Computed values

[PBEsol+DMFT] KCrS2O8 (P-3): largest persistent d-electron local moment in the paramagnet = 2.943 μB, largest equal-time local magnetic moment of any d shell = 3.075 μB
[PBEsol+DMFT] Hf6CoGa2 (P-62m), substitutional Mo impurity at the Hf site (Mo_{Hf}) (13-fold site), 8.33% Mo-doped: largest persistent d-electron local moment in the paramagnet = 0.149 μB, largest equal-time local magnetic moment of any d shell = 1.839 μB
[PBEsol+DMFT] NbCo5PtAl (Amm2): largest persistent d-electron local moment in the paramagnet = 0.734 μB, largest equal-time local magnetic moment of any d shell = 1.735 μB, m*/m_band = 1.839
[PBEsol+DMFT] SrMnGe(100) (P4/nmm), 9.9 Å thick film: largest persistent d-electron local moment in the paramagnet = 2.660 μB, largest equal-time local magnetic moment of any d shell = 3.012 μB
[PBEsol+DMFT] ordered W0.25Mo0.75Se1.5Te0.5 (Pmm2): largest persistent d-electron local moment in the paramagnet = 0.043 μB, largest equal-time local magnetic moment of any d shell = 1.770 μB
[PBEsol+DMFT] WMoCr, (100) film, about 9 Å thick (on the ordered crystal's own axes): largest persistent d-electron local moment in the paramagnet = 0.811 μB, largest equal-time local magnetic moment of any d shell = 2.230 μB, m*/m_band = 1.276
[PBEsol+DMFT] NbMoO4 (I-4m2), neutral Nb monovacancy (V_{Nb}), simulation box of 30 atoms: largest persistent d-electron local moment in the paramagnet = 0.476 μB, largest equal-time local magnetic moment of any d shell = 1.654 μB
[PBEsol+DMFT] ScIrCoIn(110) (F-43m), 6.7 Å thick film: largest persistent d-electron local moment in the paramagnet = 0.710 μB, largest equal-time local magnetic moment of any d shell = 1.506 μB, m*/m_band = 1.788
[PBEsol+DMFT] MoBiO4 (Pnc2): largest persistent d-electron local moment in the paramagnet = 0.796 μB, largest equal-time local magnetic moment of any d shell = 1.650 μB
[PBEsol+DMFT] CuAuO2 (I4122), substitutional Ge impurity at the Au site (Ge_{Au}), 1/8 substitution: largest persistent d-electron local moment in the paramagnet = 0.876 μB, largest equal-time local magnetic moment of any d shell = 0.953 μB
[PBEsol+DMFT] IrPtTe6 (R-3), Mn substituting for Ir, 1 in 4: largest persistent d-electron local moment in the paramagnet = 2.693 μB, largest equal-time local magnetic moment of any d shell = 3.058 μB
[PBEsol+DMFT] W3VS7Se (P3m1): largest persistent d-electron local moment in the paramagnet = 0.487 μB, largest equal-time local magnetic moment of any d shell = 1.821 μB
[PBEsol+DMFT] Fe12SiGe3 (Pm-3m): largest persistent d-electron local moment in the paramagnet = 2.405 μB, largest equal-time local magnetic moment of any d shell = 2.643 μB
[PBEsol+DMFT] hexagonal TiB2: largest persistent d-electron local moment in the paramagnet = 0.023 μB, largest equal-time local magnetic moment of any d shell = 1.551 μB
[PBEsol+DMFT] Fe8Al2Si (C2/m): largest persistent d-electron local moment in the paramagnet = 1.799 μB, largest equal-time local magnetic moment of any d shell = 2.304 μB
[PBEsol+DMFT] Mn4FeNi15 (P4/mmm): largest persistent d-electron local moment in the paramagnet = 3.382 μB, largest equal-time local magnetic moment of any d shell = 3.577 μB
[PBEsol+DMFT] MoSTe (P3m1): largest persistent d-electron local moment in the paramagnet = 0.076 μB, largest equal-time local magnetic moment of any d shell = 1.770 μB
[PBEsol+DMFT] monoclinic La2MnNiO6: largest persistent d-electron local moment in the paramagnet = 2.950 μB, largest equal-time local magnetic moment of any d shell = 3.143 μB
[PBEsol+DMFT] RuCoNi (C2/m): largest persistent d-electron local moment in the paramagnet = 0.719 μB, largest equal-time local magnetic moment of any d shell = 1.623 μB, m*/m_band = 1.896
[PBEsol+DMFT] BaSrMn2O5 (P4/mmm), substitutional Ti impurity at the Mn site (Ti_{Mn}), 1/8 substitution (remark: not the ground state): largest persistent d-electron local moment in the paramagnet = 4.582 μB, largest equal-time local magnetic moment of any d shell = 4.629 μB
[PBEsol+DMFT] Ta3Rh (Pm-3n): largest persistent d-electron local moment in the paramagnet = 0.025 μB, largest equal-time local magnetic moment of any d shell = 1.296 μB, m*/m_band = 1.024
[PBEsol+DMFT] Sr3CaFe4O12 (Amm2), Ba substituting for Sr (site 3 of 3), 1 in 6: largest persistent d-electron local moment in the paramagnet = 3.651 μB, largest equal-time local magnetic moment of any d shell = 3.825 μB
[PBEsol+DMFT] TaMnGa2 (P4/mmm), neutral Ga-on-Mn antisite (Ga_{Mn}), simulation box of 32 atoms: largest persistent d-electron local moment in the paramagnet = 3.123 μB, largest equal-time local magnetic moment of any d shell = 3.360 μB
[PBEsol+DMFT] SrFeB (P4/nmm): largest persistent d-electron local moment in the paramagnet = 0.573 μB, largest equal-time local magnetic moment of any d shell = 1.747 μB